With DFT-PBEsol, we obtain for YTaO4 in I41/amd an elastic Debye temperature θD of 355.0 K. Calculations on NbW₂ in I4/mmm, tetragonal with DFT-PBEsol yield an elastic Debye temperature θD of 367.7 K. Calculations on AlGaN₃Sc in P3m1, trigonal with DFT-PBEsol yield an elastic Debye temperature θD of 807.1 K. Calculations on Ru₂Si₂Y in Fmmm, orthorhombic with PET-OMAD-S (machine-learned potential) yield an elastic Debye temperature θD of 415.2 K. Calculations on C₂HfTa in P-3m1, trigonal with DFT-PBEsol yield an elastic Debye temperature θD of 514.2 K. With DFT-PBEsol, we obtain for NiCuAl2 in P4/mmm an elastic Debye temperature θD of 482.2 K. With DFT-r2SCAN, we obtain for hexagonal tantalum diboride an elastic Debye temperature θD of 654.1 K. As measured, it has a Debye temperature of 452 K (calorimetric, low temperature, acoustic modes only convention, low-temperature heat capacity). Calculations on TaVN2 in Pmm2 with DFT-PBEsol yield an elastic Debye temperature θD of 736.8 K. Calculations on GeSi₃ in P-4m2, tetragonal with DFT-PBEsol yield an elastic Debye temperature θD of 521.0 K. With rev-vdW-DF2, we obtain for w-boron nitride an elastic Debye temperature θD of 1895 K. Experiment gives BN (P63mc) a Debye temperature of 1460 K (w-BN (wurtzite)). With DFT (LDA), we obtain for MoW₂ in I4/mmm, tetragonal (on the lattice of NbW2) an elastic Debye temperature θD of 376.5 K. With DFT-PBEsol, we obtain for Ga₃N₄Sc in Cm, monoclinic an elastic Debye temperature θD of 542.5 K. Calculations on Ge₂Na in P-3m1, trigonal with DFT-PBEsol yield an elastic Debye temperature θD of 240.3 K. Calculations on C₂GeSi in P-4m2, tetragonal with DFT-PBEsol yield an elastic Debye temperature θD of 880.3 K. Calculations on MoRuTi₂ in P4/mmm, tetragonal with DFT-PBEsol yield an elastic Debye temperature θD of 429.5 K. Calculations on Al₂CuRu in P4/mmm, tetragonal with DFT-PBEsol yield an elastic Debye temperature θD of 510.2 K. With DFT-PBEsol, we obtain for CdMgS2 in P3m1 an elastic Debye temperature θD of 256.7 K. With DFT-PBEsol, we obtain for AuCu₂In in P-3m1, trigonal an elastic Debye temperature θD of 184.8 K. Calculations on sodium (Na) in C2/m, monoclinic with PET-OMAD-S (machine-learned potential) (remark: doubtful) yield an elastic Debye temperature θD of 164.1 K. In experiments on Na (Im-3m), the Debye temperature is 156 K (referred to 0 K). With PET-OMat-S+D3(BJ) (machine-learned potential), we obtain for AlGa₂NP₂ in Cm, monoclinic an elastic Debye temperature θD of 499.8 K. Calculations on Al₂CuRh in P4/mmm, tetragonal with DFT-PBEsol yield an elastic Debye temperature θD of 457.1 K. With EAM (force field), we obtain for AlPb3 in Pm-3m an elastic Debye temperature θD of 131.4 K. Calculations on C₂SiTa in R3m, rhombohedral with DFT-PBEsol yield an elastic Debye temperature θD of 493.8 K. Calculations on GaInN₃Sc in P3m1, trigonal (+1.5% biaxial strain in the (0001) plane) with DFT-PBEsol yield an elastic Debye temperature θD of 550.0 K.